Calculated properties

| Crystal | Symmetry | System | Theory | Remark | Result |
|---|---|---|---|---|---|
| diamond cubic Si | Fd-3m | complex of a substitutional Sb atom and N in an interstitial position (Sb_{Si}–N_{i}), charge +2, Cs symmetry, local vibrational mode: the highest of 2, mainly a stretch of Si-N | RPBE at r²SCAN's lattice | - | harmonic frequency calculated in the 64-atom host supercell with one k-point 853 cm⁻¹ |
| alpha-quartz SiO2 | P3221 | complex of P substituting for Si and a missing O atom (PSi–VO), charge -1, C1 symmetry, local vibrational mode: the highest of 2, mostly of atoms other than the defect's P, in a phonon gap | RPBE at r²SCAN's lattice | its lab check passed, but had no case like this | harmonic vibrational frequency 926 cm⁻¹ |